First-principles data

Formula; System; Functional; Remark; Result
otherwise clean GaAs(001)-β2(2×4) surface; "reaction C2H5* → H* + C2H4(g) (β-hydride elimination; the group's β H atom goes to a surface Ga atom that is bonded to its site) at the two atoms of one dimer (As-C2H5 and bare As), top-dimer site, 2.55 nm² simulation cell"; r2SCAN+rVV10; the saddle covers only part of the step; zero-point energy difference between transition state and initial state -0.22 eV
the gas-phase dissociative ionization e⁻ + iPrCpH → C7H9 (SMILES C[CH]C1=CC=CC1) + CH3⁺ + 2 e⁻; parent molecule: 1-isopropylcyclopentadiene; PBE0-D3(BJ)//ωB97X-D3(BJ); -; thermochemical threshold at 0 K 12.68 eV
a-InGaZnO4 (low density, 4.75 g/cc); "O atom (of a hydroxyl; neighbours Ga at 1.97 Å (which has 4 O), In at 2.24 Å (5 O), Zn at 2.31 Å (5 O); H at 0.966 Å; 0.97 Å from the defect) at interstitial H (charge +1; as a hydroxyl; nearest metals Ga at 2.4 Å, In at 2.6 Å, Zn at 2.8 Å, Ga at 3.2 Å and Zn at 3.3 Å), smeared by 1 eV, energy axis anchored to the peak position measured for ZnO"; r2SCAN with a full core hole; "such values missed their lab check; a learned potential made the glass"; "leading-edge position of the O K-edge XAS at σ_abs = 0.25 Mb 532.81 eV; center of gravity of the O K-edge absorption from 528 to 548 eV 539.16 eV; O K-edge XAS peak position (1st of 4 peaks) 535.0 eV; position of the 2nd of 4 oxygen K-edge absorption peaks 538.0 eV; energy of the 3rd of 4 peaks in the O K-edge XAS spectrum 540.6 eV; position of the 4th of 4 absorption peaks at the O K edge 546.6 eV"
CH3CH2CH2C(ads) → CH3CH2CHC(ads) + H(ads) on the Ir(111) surface; -; rev-vdW-DF2; not checked against measurements; ΔE_rxn (species adsorbed separately) -0.01 eV